| formula | system | theory | remark | initial-state term of ΔEB(Sn 3d) (reference: Sn on the Si site, defect charge 0) [eV] |
|---|---|---|---|---|
| Si | substitutional Sn neighboring substitutional Pt, charge +2, atom: Sn with 3 Si at 2.55 to 2.56 Å and 1 Pt at 2.59 Å, part of the defect | r2SCAN ΔSCF | such values missed their lab check, which had only other elements; one k-point can split like atoms by about 0.3 eV | 0.91 |